DFT results

formula  space group  functional  remark  result
Cu₃W₁₃  Amm2, orthorhombic  HISS  -  volume 15.2 Å³ per atom
MoMn3S4  P-43m  DFT (PBEsol)  doubtful  density of states within about 0.2 eV of the Fermi level 0.626 states/eV per atom; spin polarisation near the Fermi level 81.68 %; largest spin moment on one atom 3.103 μB